DFT results

r2SCAN+D3(BJ)-ATM gives In2SrO4 (space group No. 63) a relative permittivity εr (electronic contribution, averaged over directions) of 4.300 and a long-wavelength refractive index n∞ averaged over polarisation directions of 2.074.
r2SCAN meta-GGA gives ZnCdMg2Se2S2 (space group No. 8) a relative permittivity εr (electronic contribution, averaged over directions) of 4.882 and a long-wavelength refractive index n∞ averaged over polarisation directions of 2.209.